ωB97M(2) with measured sublimation enthalpies and rev-vdW-DF2's formation energy of the solid run on the reaction NiCp(NO)(g) + 7/2 SiH2I2(g) → NiSi2(s) + CpH(g) + 3/2 SiI2(g) + 1/2 N2(g) + H2O(g) + 4 HI(g) (remark: the same calculation in ωB97M-V missed its lab check) finished: ΔrH(298 K) = 1.22 eV
ωB97M-V with measured sublimation enthalpies run on reaction Ir(C2H4)2(acac)(g) + 3/2 HCHO(g) → Ir(s) + 7/2 C2H4(g) + 7/2 CO(g) + 2 H2(g), acac: acetylacetonate (remark: this method missed its lab check) finished: ΔrH(298 K) = 2.18 eV
ωB97M-V with measured sublimation enthalpies and rev-vdW-DF2's formation energy of the solid run on the reaction Sc(MeCp)3(g) + 9/4 [AlH(CH3)2]2(g) → Al3Sc(s) + 3/2 Al(CH3)3(g) + 3 cyclo[C(CH2)CHCHCHCH](g) + 3/2 H2(g) + 9/2 CH4(g) (remark: this method missed its lab check) finished: ΔrH(298 K) = 4.30 eV
ωB97M(2) with measured sublimation enthalpies run on reaction Ru(tmm)(CO)3(g) + 3 H2(g) → Ru(s) + C2H4(g) + 3 CO(g) + 2 CH4(g), tmm: trimethylenemethane (remark: the same calculation in ωB97M-V missed its lab check) finished: ΔrH(298 K) = -0.07 eV
ωB97M-V with measured sublimation enthalpies and rev-vdW-DF2's formation energy of the solid run on reaction Co(iPr-dad)2(g) + 2 SiH2Cl2(g) → CoSi2(s) + 2 CH3CN(g) + 5 C2H2(g) + 2 HCN(g) + 7 H2(g) + 4 HCl(g), iPr-dad: 1,4-diisopropyl-1,4-diazabutadiene (remark: this method missed its lab check) finished: ΔrH(298 K) = 18.42 eV
ωB97M(2) with measured sublimation enthalpies and rev-vdW-DF2's formation energy of the solid run on reaction 3 RhF6(g) + 17/4 Si2H6(g) → Rh3Si4(s) + 9/2 SiF4(g) + 51/4 H2(g) (remark: the same calculation in ωB97M-V missed its lab check) finished: ΔrH(298 K) = -59.70 eV
ωB97M(2) with measured sublimation enthalpies run on reaction 1/2 [RhCl(CO)2]2(g) + 1/3 NH3(g) → Rh(s) + 2 CO(g) + 1/6 N2(g) + HCl(g) (remark: the same calculation in ωB97M-V missed its lab check) finished: ΔrH(298 K) = 1.26 eV
ωB97M(2) with measured sublimation enthalpies and rev-vdW-DF2's formation energy of the solid run on reaction Ir(CH2CHCH2)3(g) + AlI3(g) + 3/2 H2(g) → IrAl(s) + 3 CH3CHCH2(g) + 3/2 I2(g) (remark: the same calculation in ωB97M-V missed its lab check) finished: ΔrH(298 K) = 0.08 eV
ωB97M(2) with measured sublimation enthalpies run on reaction MoBr₄(g) + 4/3 SiH₃CH₃(g) → Mo(s) + 4/3 SiBr₃CH₃(g) + 2 H₂(g) (remark: the same calculation in ωB97M-V missed its lab check) finished: ΔrH(298 K) = -3.20 eV
ωB97M-V with measured sublimation enthalpies and rev-vdW-DF2's formation energy of the solid run on reaction Ti(N(CH3)2)4(g) + 2 SiH2Cl2(g) → TiSi2(s) + 4 CH3NCH2(g) + 2 H2(g) + 4 HCl(g) (remark: this method missed its lab check) finished: ΔrH(298 K) = 6.55 eV
CCSD(T) with measured sublimation enthalpies and rev-vdW-DF2's formation energy of the solid run on reaction Pt(acac)2(g) + SiH3CH3(g) → PtSi(s) + 2 CH3C(O)CHCCH2(g) + HCHO(g) + 2 H2(g) + H2O(g), acac: acetylacetonate finished: ΔrH(298 K) = 2.04 eV
CCSD(T) with measured sublimation enthalpies and rev-vdW-DF2's formation energy of the solid run on reaction Ti(CH3)Cl3(g) + 4 Al(CH3)3(g) + 7/2 H2(g) → TiAl(s) + 3 Al(CH3)2Cl(g) + 7 CH4(g) finished: ΔrH(298 K) = -5.40 eV
ωB97M-V with measured sublimation enthalpies and rev-vdW-DF2's formation energy of the solid run on reaction 5 MoI4(g) + 38/3 SiH3Cl(g) → Mo5Si3(s) + 20/3 SiClI3(g) + 3 SiCl2(g) + 19 H2(g) (remark: this method missed its lab check) finished: ΔrH(298 K) = -13.66 eV
ωB97M-V with measured sublimation enthalpies and rev-vdW-DF2's formation energy of the solid run on reaction 3 Mo(PF3)6(g) + 4/3 SiH3Cl(g) → Mo3Si(s) + 1/3 SiCl4(g) + 18 PF3(g) + 2 H2(g) (remark: this method missed its lab check) finished: ΔrH(298 K) = 5.22 eV
CCSD(T) with measured sublimation enthalpies and rev-vdW-DF2's formation energy of the solid run on reaction RhH(PF3)4(g) + SiHCl3(g) + 1/2 H2(g) → RhSi(s) + 4 PF3(g) + 3 HCl(g) finished: ΔrH(298 K) = 2.40 eV
ωB97M(2) with measured sublimation enthalpies and rev-vdW-DF2's formation energy of the solid run on reaction Nb(CH3O)5(g) + 8 SiH2I2(g) → NbSi2(s) + 5 SiI3OCH3(g) + SiH3I(g) + 13/2 H2(g) (remark: the same calculation in ωB97M-V missed its lab check) finished: ΔrH(298 K) = -4.23 eV